{"formula": "monoclinic hafnium oxide", "case": "Cu interstitial neighboring a Sc atom occupying a Hf lattice site (Cuᵢ–Sc_{Hf}), charge 0, atom: Sc with 7 O at 2.06 to 2.40 Å and 1 Cu at 2.44 Å, part of the defect", "xc": "r2SCAN ΔSCF", "remark": "such values missed their lab check, which had only other elements", "Sc 2p core-level shift with respect to Sc_Hf in the -1 charge state [eV]": -0.09, "initial-state contribution to the Sc 2p core-level shift relative to substitutional Sc on the Hf site in charge state -1 [eV]": 0.06, "final-state contribution to the Sc 2p core-level shift relative to Sc on the Hf site in charge state -1 [eV]": -0.15}
{"formula": "HfZrO4", "sg": "Pc", "case": "Sc on Hf's site next to W on Hf's site, polar orthorhombic phase, Hf and Zr in alternate (001) planes, charge +1, atom: Sc with 7 O at 2.05 to 2.38 Å, part of the defect", "xc": "HSE06 ΔSCF on r2SCAN geometries", "remark": "such values missed their lab check, which had only other elements", "Sc 2p core-level shift with respect to Sc_Hf in the -1 charge state [eV]": 0.39}
{"formula": "cubic Sc2O3", "sg": "Ia-3", "case": "F on O's site next to F on O's site, charge 0, atom: Sc with 4 O at 2.06 to 2.19 Å and 2 F at 2.06 to 2.66 Å, 2.0 Å from the defect", "xc": "r2SCAN ΔSCF", "remark": "such values missed their lab check, which had only other elements", "Sc 2p core-level shift relative to the same site in the perfect crystal [eV]": -1.12, "Sc 2p core-level binding energy shift relative to the average over Sc sites in the perfect crystal [eV]": -1.14, "Sc 2p initial-state CLS vs. the equivalent site in defect-free bulk [eV]": -0.09, "final-state contribution to the Sc 2p core-level shift relative to the same site in the perfect crystal [eV]": -1.03}